* Tb₂ZnGa₃ (#156): a learned potential, quasi-harmonic to first order, on a structure that the potential relaxed and DFT didn't mean linear thermal expansivity at 300 K calculated with a machine-learned force field (MLFF) 14.5 ×10⁻⁶ K⁻¹, average Grüneisen parameter at 300 K from a machine-learning potential 1.70, constant-volume temperature derivative of pressure at 300 K from a machine-learned force field 3.38 MPa/K, linear thermal expansion coefficient along the a axis at 300 K from a machine-learning potential 5.4 ×10⁻⁶ K⁻¹, b-axis CTE at 300 K (ML potential) 5.4 ×10⁻⁶ K⁻¹, thermal expansion coefficient along the c axis at 300 K from a machine-learned potential 32.8 ×10⁻⁶ K⁻¹
* Sc₃AsS₂ (#71): DFT-r2SCAN plasma energy ħω_p (r2SCAN) 5.30 eV, 300 K resistivity of 8-nm-wide square nanowires calculated with the r²SCAN functional 31.3 μΩ·cm, Ziman resistivity ρ_e-ph at T = 77 K (r²SCAN) 2.86 μΩ·cm, temperature coefficient of resistivity (TCR) due to electron-phonon scattering at 300 K, calculated with r2SCAN 0.376 % per K, r2SCAN Drude scattering time τ at 300 K 7.5 fs, resistivity anisotropy ρ_max/ρ_min (r2SCAN) 1.09